Simulation summary

monoclinic HfO2 (P21/c), silicon incorporated on the hafnium sublattice complexed with an oxygen monovacancy (Si_Hf–V_O), at the O site with 3 Hf neighbors (average distance 2.08 Å), spin moment 0 μB in the -2 charge state and 1 μB in the -3 charge state, with the -2 charge state in a metastable structure / HISS (remark: it has rearranged away from the named sites; one charge is never the lowest (negative U); the host also self-traps holes; such values missed their lab check) / vertical luminescence energy for valence-band hole capture, initial defect charge -3: 4.35 eV
sapphire (Al2O3), silver incorporated on the aluminum sublattice (Ag_Al), total magnetic moment 0 μB for q = +2 and 1 μB for q = +1 / DD-r²SCAN (remark: a lower electronic state was found; such values missed their lab check) / vertical emission energy for recombination of a conduction band electron with the defect in charge state +2: 7.46 eV / vertical electron photoionization energy of the defect in charge state +1: 9.76 eV / vertical luminescence energy for valence-band hole capture, initial defect charge +1: 0.39 eV / vertical excitation energy from the VBM to the defect level, initial charge state +2: 2.69 eV
4H-SiC, magnesium incorporated on the silicon sublattice complexed with the carbon self-interstitial (Mg_Si–C_i), Si site with quasi-cubic stacking, spin magnetic moments of 1 μB in the +1 charge state and 0 μB in the 0 charge state, with the +1 state in a metastable atomic configuration / HISS (remark: such values missed their lab check) / vertical emission energy for recombination of a conduction band electron with the defect in charge state +1: 2.73 eV / vertical electron photoionization energy of the defect in charge state 0: 3.63 eV / vertical excitation energy from the VBM to the defect level, initial charge state +1: 0.95 eV
hexagonal La2O3, carbon incorporated on the oxygen sublattice (C_O), net spin moment: 1 μB for charge +3, 2 μB for charge +2, metastable defect configuration for charge +2 / HISS (remark: one charge is never the lowest (negative U); a lower electronic state was found; the host also self-traps holes; such values missed their lab check) / vertical luminescence energy for valence-band hole capture, initial defect charge +2: 3.38 eV / vertical excitation energy from the VBM to the defect level, initial charge state +3: 5.79 eV